Computed values

scalar-relativistic PBE0 gives a pair of neutral Hf and Ir atoms in vacuum (lowest electronic state found, head-on collision, by centre-of-mass energy) (remark: not checked against measurements; lacks spin-orbit coupling, which matters here) a distance of closest approach (at 1 eV) of 1.694 Å, a distance of closest approach (at 3 eV) of 1.655 Å, a distance of closest approach (at 10 eV) of 1.557 Å, a distance of closest approach (at 30 eV) of 1.407 Å and a distance of closest approach (at 100 eV) of 1.193 Å.

scalar-relativistic ωB97M-V predicts that a pair of neutral K and Mo atoms in vacuum (lowest electronic state found, head-on collision, by centre-of-mass energy) (remark: not checked against measurements) has a distance of closest approach (at 1000 eV) of 0.565 Å and a distance of closest approach (at 3000 eV) of 0.3862 Å.

scalar-relativistic CCSD(T) gives an isolated pair of neutral N and Cs atoms (lowest electronic state found, head-on collision, by centre-of-mass energy) (remark: not checked against measurements) a distance of closest approach (at 1000 eV) of 0.4607 Å and a distance of closest approach (at 3000 eV) of 0.2954 Å.

scalar-relativistic MP2 gives a pair of neutral Y and Re atoms in vacuum (lowest electronic state found, head-on collision, by centre-of-mass energy) (remark: not checked against measurements; lacks spin-orbit coupling, which matters here; far from CCSD(T), as second order isn't enough) a distance of closest approach (at 1 eV) of 1.770 Å, a distance of closest approach (at 3 eV) of 1.700 Å and a distance of closest approach (at 10 eV) of 1.568 Å.